Calculated properties

[DFT-r2SCAN] Li2HgSiS2Se2 (C2): electron effective mass m* = 0.22 m₀
[DFT-HSE06] Pt3PdSi2 (C222): θ_D from the mean sound velocity = 305.2 K